Computed values

GGA-PBEsol gives Fe2Ni7 [P-62m] (+2.4% biaxial strain in the (10-10) plane, other dimensions held) a magnetic moment of 1.08 μB/atom.

HSE gives Cd2Sn2STe3 [P4/mmm] a calculated band-gap energy of 0.00 eV.

PBEsol+DMFT gives trigonal Co10WNb [No. 149] (3 GPa) a calculated band-gap energy of 0.00 eV.

GGA-PBEsol gives MnRu2Li [R-3m] (at 9 GPa) a lattice parameter a of 4.011 Å, a unit-cell parameter c of 9.806 Å, a calculated density of 9.629 g/cm³, a mean NN distance of 2.451 Å, a smallest first-neighbour distance of manganese of 2.451 Å and a maximum distance from Mn to its first-shell neighbors of 2.456 Å.

vdW-DF-cx gives Ta2IrGe2 [P4/mbm] a calculated band-gap energy of 0.00 eV.

GGA-PBEsol gives monoclinic GaAu2S3 [No. 9] an electronic DOS in a window of about ±0.4 eV centered on the Fermi energy of 0.263 states/eV per atom.

r²SCAN gives BaAl2SnO6 [P4/mmm] (at 4 GPa) a volume strain ε_V of -2.038 %.

PET-OMat-S (machine-learned potential) gives monoclinic ZrBi3AuNa2S8 [No. 12] a polycrystalline shear modulus in the Voigt-Reuss-Hill approximation of 18.98 GPa, a VRH-averaged elastic modulus E of 47.01 GPa, a VRH Poisson's ratio of 0.239, a polycrystalline longitudinal elastic wave velocity v_l of 3.227 km/s, a polycrystalline shear wave velocity of 1.891 km/s and a Debye temperature from elastic constants of 212.3 K.

r²SCAN gives K2TaBr6 [Fm-3m] an electronic DOS in a window of about ±0.2 eV centered on the Fermi energy of 0.965 states/eV per atom, a polycrystalline shear modulus in the Voigt-Reuss-Hill approximation of 7.44 GPa, a VRH-averaged elastic modulus E of 19.20 GPa, a C11 of 21.58 GPa, a C12 of 12.07 GPa and a C44 of 10.05 GPa.

r2SCAN+D3(BJ) gives ScInTe3 [Cmc21] (-3% uniaxial strain along [100]) an elastic strain energy of 5.445 meV/atom and a uniaxial normal stress (compression negative) of -1.770 GPa.

rigid-ion Morse (force field) predicts that Al2ZnO4 spinel (under biaxial strain of +1.2% in the (111) plane) has an elastic strain energy of 3.607 meV/atom and a ⟨σ_∥⟩ (tension positive) of 5.082 GPa.

HSE gives tetragonal Ti2Pb2O5 [No. 123] a heat of formation of -2.07 eV/atom.